Mo2S2SeTe (space group P3m1, trigonal) was studied in PBE+D2, where its calculated minimum direct band gap equals 0.300 eV.